{"compound": "amorphous In-Ga-Zn oxide (In:Ga:Zn = 3:2:1)", "system": "O atom (neighbours Ga at 1.89 Å (which has 4 O), In at 2.22 Å (6 O), Zn at 2.25 Å (5 O), In at 2.46 Å (6 O), In at 2.54 Å (4 O); 3.01 Å from the defect) at an O vacancy (charge 0; the missing O was bonded to 1 In, 1 Ga and 1 Zn; nearest metals In at 1.8 Å, Ga at 2.5 Å, Zn at 2.6 Å, Zn at 2.7 Å and In at 3.3 Å)", "method": "r2SCAN with a full core hole", "remark": "such values missed their lab check; a learned potential made the glass; it may ionize in a larger cell", "O K-edge absorption onset shift relative to the same atom without the defect [eV]": -0.60, "O K-edge XAS centroid shift vs. the same atom in the defect-free structure [eV]": -0.05}
{"compound": "a-In–Ga–Zn–O with cation ratio In:Ga:Zn = 2:1:3", "system": "O atom (neighbours Ga at 1.95 Å (which has 5 O), Zn at 2.11 Å (3 O), In at 2.34 Å (5 O), In at 2.36 Å (6 O), In at 2.46 Å (5 O); 2.1 Å from the defect) at an O vacancy (charge 0; the missing O was bonded to 2 In and 1 Zn; nearest metals Zn at 1.3 Å, In at 2.1 Å, In at 2.2 Å, Ga at 2.9 Å and Ga at 3.0 Å)", "method": "r2SCAN with a full core hole", "remark": "such values missed their lab check; a learned potential made the glass", "O K-edge absorption onset shift relative to the same atom without the defect [eV]": -0.29, "O K-edge XAS centroid shift vs. the same atom in the defect-free structure [eV]": -0.28}
{"compound": "amorphous In-Ga-O with In:Ga = 3:1", "system": "O atom (neighbours Ga at 1.92 Å (which has 4 O), Ga at 2.00 Å (5 O), In at 2.32 Å (6 O), In at 2.34 Å (6 O); 2.5 Å from the defect) at an O vacancy (charge +2; the missing O was bonded to 3 In and 1 Ga; nearest metals In at 2.0 Å, In at 2.0 Å, Ga at 2.2 Å, In at 2.6 Å and Ga at 3.7 Å)", "method": "r2SCAN with a full core hole", "remark": "such values missed their lab check; a learned potential made the glass", "O K-edge absorption onset shift relative to the same atom without the defect [eV]": 0.02, "O K-edge XAS centroid shift vs. the same atom in the defect-free structure [eV]": 0.06}
{"compound": "amorphous In-Zn-O with In:Zn = 5:1", "system": "O atom (neighbours In at 2.11 Å (which has 5 O), In at 2.12 Å (6 O), In at 2.13 Å (4 O); 2.41 Å from the defect) at an O vacancy (charge +2; the missing O was bonded to 4 In; nearest metals In at 2.4 Å, In at 2.4 Å, In at 2.6 Å, In at 2.7 Å and In at 3.6 Å)", "method": "r2SCAN with a full core hole", "remark": "such values missed their lab check; a learned potential made the glass", "O K-edge absorption onset shift relative to the same atom without the defect [eV]": -0.28, "O K-edge XAS centroid shift vs. the same atom in the defect-free structure [eV]": -0.32}